DFT results

| Compound | Symmetry | Case | Method | Result |
|---|---|---|---|---|
| WAs2 | #12 | +2.4% (100) biaxial strain, out-of-plane dimension fixed | DFT (r2SCAN) | mean distance to the nearest neighbour 2.571 Å; shortest distance from As to its first shell of neighbours 2.464 Å; longest distance from As to its first shell of neighbours 3.004 Å |
| WTe3 | #63 | constrained to the NbTe3 lattice | r2SCAN+rVV10 | mean distance to the nearest neighbour 2.809 Å; mean distance from the W site to its 8 nearest neighbours 2.861 Å |
| D019 WIr3 | #194 | [11-20]–[1-100] shear strain: +6.75% | DFT (r2SCAN) | mean distance to the nearest neighbour 2.673 Å; shortest distance from Ir to its first shell of neighbours 2.668 Å; longest distance from Ir to its first shell of neighbours 2.854 Å |
| Co3Ga2In2 | #166 | +1.5% (10-10) biaxial strain, out-of-plane dimension fixed | DFT (r2SCAN) | mean distance to the nearest neighbour 2.468 Å; shortest distance from In to its first shell of neighbours 2.572 Å; longest distance from In to its first shell of neighbours 3.202 Å |